Computed values

B3N2P (P3m1) by PET-OMat-S (machine-learned potential) -> formation energy -0.52 eV/atom
trigonal titanium oxide TiO2 (P3_121) by SevenNet-l3i5 (machine-learned potential) -> formation energy -3.01 eV/atom; vs observed: TiO2 (phase not stated): formation enthalpy = -218 kcal/mol (298 K)
GeSSe (P2/m), sheet, 1 layer by r²SCAN (remark: doubtful: it includes the strain energy of another functional's geometry) -> formation energy -0.19 eV/atom
Mg2SiGeO6 (R3) by r²SCAN+rVV10 -> formation energy -2.76 eV/atom
HfTe2 (P63mc), sheet, 1 layer by PBE+D3(BJ) -> formation energy -0.68 eV/atom
2H-WS2 (P63/mmc), sheet, 1 layer by PET-OMat-S (machine-learned potential) (remark: doubtful: it includes the strain energy of another functional's geometry) -> formation energy -0.83 eV/atom
rhombohedral ZrHfCO (R3m) by GGA-PBEsol -> formation energy -1.87 eV/atom
trigonal strontium hafnium titanium oxide Sr3HfTi2O9 (P-3m1) by SevenNet-l3i5 (machine-learned potential) -> formation energy -3.21 eV/atom